DFT results

| Crystal | Space group | System | Method | Remark | Result |
|---|---|---|---|---|---|
| slab of orthorhombic Hf0.5Zr0.5O2 between the (001) faces of two tungsten electrodes, with a further 6.0 O atoms per square nanometre | - | O atom (bonded to 1 W at 1.94 Å and 2 Zr at 2.13 to 2.18 Å; 3.2 Å from the defect's centre; 2.0 Å into the orthorhombic Hf0.5Zr0.5O2 from the electrode's outer plane that the polarization points towards) at interstitial N (in the electrode's outer plane that the polarization points towards) in a stack | DFT (r2SCAN) | one small model of the interface; the stack has a lower, rebuilt form; atoms move off their sites | topological (Bader) charge of O in the ground state -1.31 e; change in the atom's electron count on creating its core hole, for bands within about 1 eV of the Fermi level -0.01 |
| β-Ga2O3 | C2/m | Cl on O's site next to N on O's site, charge +1, spin 1/2, on the O site with 3 Ga at a mean 1.91 Å and the O site with 3 Ga at a mean 1.87 Å, about C1 symmetry, nucleus: O with 3 Ga at 1.80 to 1.95 Å, 2.97 Å from the atom with the most spin | r2SCAN on HSE06 geometries | in a test radical the isotropic part was over 25% off the all-electron value | isotropic ¹⁷O HFCC -5.48 MHz; uniaxial hyperfine constant b of the oxygen-17 nucleus (A∥ = a + 2b) -4.20 MHz |
| AbA-BcB-AbA-BcB-CaC-stacked 5L MoSe2 | - | sites lettered from the bottom, anions in capitals | rev-vdW-DF2 | not checked against measurements; sensitive to the choice of valence shells | interlayer gap d between layers 1 and 2 from the bottom, measured between facing atomic planes 3.154 Å; interlayer gap d between layers 2 and 3 from the bottom, measured between facing atomic planes 3.156 Å; interlayer gap d between layers 3 and 4 from the bottom, measured between facing atomic planes 3.156 Å; interlayer gap d between layers 4 and 5 from the bottom, measured between facing atomic planes 3.154 Å |
| 4H-SiC | - | O-for-C substitution complexed with a Ti-for-Si substitution, 4H polytype, charge +1, spin 1/2, on the hexagonal site of C and the quasi-cubic site of Si, about Cs symmetry, nucleus: Si with 3 C at 1.83 to 1.86 Å and 1 O at 1.92 Å, 3.04 Å from the atom with the most spin | hybrid DFT (HSE06) | - | integrated spin magnetization in the atom's Voronoi volume 0.006 electrons; s contribution to the site's PAW-sphere spin magnetisation 0.001 electrons; atomic p spin population ρp (PAW sphere) -0.001 electrons; d-orbital spin population in the atom's PAW sphere 0.002 electrons |
| N on O's site near the interface of amorphous Al2O3 on amorphous InGa3Zn2O8 | - | 0.2 Å into the amorphous InGa3Zn2O8 from interface 1, at a site bonded to 1 Al + 1 Ga + 1 Zn | TASK | one site in one model; one charge is only metastable; the glass itself may hold the carrier; a nearby site is lower; a lower state of another sort isn't counted; includes a wider rearrangement of the stack; not converged with the cell's size; an unsure charge correction; its depth differs with its charge; the same calculation in HSE06 missed its lab check | trap energy ET − EV for the +5/+4 transition, with respect to the a-InGa3Zn2O8 valence band -0.37 eV |
| bixbyite In2O3(111) fluorinated to 3.4 bridge-bonded F atoms nm⁻² | - | F atom (in C5HF6O2; bonded to C; one of 6 alike) of reacted hexafluoroacetylacetone (enol) (split into C5HF6O2 (on In) and H (on O)), coverage 0.56 per nm² | HSE06 ΔSCF on r2SCAN+rVV10 geometries | its lab check passed, but had no case like this; other products may be lower | binding energy Eb of the fluorine 1s level with respect to the vacuum level of the surface without adsorbates (calibrated to one measured line) 693.64 eV |
| rutile GeO2 | P42/mnm, no. 136 | Cu-for-Ge substitution, charge 0, spin 3/2, about Cs symmetry, nucleus: Ge with 6 O at 1.82 to 1.97 Å, 2.95 Å from the atom with the most spin | PBEsol on HSE06 geometries | not a gapped ground state in this method; the isotropic part lacks core polarization | ⁷³Ge Fermi contact hyperfine interaction 4.47 MHz; ⁷³Ge anisotropic hf coupling A_aniso (A∥ = A_iso + 2A_aniso) -0.09 MHz |
| Cu_Si substitutional defect at the coincidence-site interface of tetragonal-phase WSi2(110) and Ta-terminated WC-structured TaN(0001) | - | substituting on the most open Si site, one solute atom per 0.71 nm², matched at 4:9 surface cells, rotated by 0.2°, TaN strained by 3.1% and 2.3% | DFT (r2SCAN) | not checked against measurements; an idealized interface, with no sites tried inside the TaN | E_seg relative to a substitutional site in bulk WSi2 (negative if bound) -0.34 eV |
| near-interface V_Al in a pseudomorphic Al0.25Ga0.75N/GaN(0001) heterostructure | - | 3.5 Å into the Al0.25Ga0.75N from interface 2, the N face, (000-1), of GaN against Al0.25Ga0.75N, at a site bonded to 4 N | hybrid DFT (HSE06) | one site in one model; shallow levels aren't counted; the defect moves or rebonds away from this site | most stable defect charge state with the Fermi energy at the valence-band maximum of GaN 4 e; charge state with the lowest formation energy for EF at the CBM of GaN -3 e |
| α-cristobalite SiO2(101) with 4.9 single Si-OH groups per nm² | - | etch step (*O)2SiF2 + HCl(g) + H2O(g) → (*O)SiClF2 + *OH + H2O(g) (HCl breaking the Si-O back bond, with H2O as the proton's relay; once the site has reacted with 1 HF), 1.63 nm² cell | ωB97M-V//r2SCAN+rVV10 | r2SCAN+rVV10 missed its lab check on barriers; a higher saddle may lie on the way; the saddle covers only a later part of the step; the saddle covers only part of the step | activation barrier relative to the adsorbed state 0.96 eV |
| AlN | F-43m, no. 216 | in tension along [110], other stresses relaxed | DFT (r2SCAN) | - | true tensile stress σ at ε = 1% 3.33 GPa; true tensile stress σ at ε = 2.5% 7.98 GPa; true tensile stress σ at ε = 5% 14.7 GPa; true tensile stress σ at ε = 7.5% 20.4 GPa; true tensile stress σ at ε = 10% 24.9 GPa; true tensile stress σ at ε = 12.5% 28.6 GPa |
| indium interstitial near the heterointerface of an amorphous Al2O3 film on amorphous InGaZn4O7 | - | 6.4 Å into the amorphous InGaZn4O7 from interface 1, bonded to 5 O at charge +3, Fermi level at the VBM of amorphous InGaZn4O7, against tetragonal In | HISS | one site in one model; includes a wider rearrangement of the stack; the defect moves or rebonds away from this site; not converged with the cell's size; a hybrid's energy for a metal is a doubtful reference; not checked against measurements | E^f (q = +3) -7.81 eV |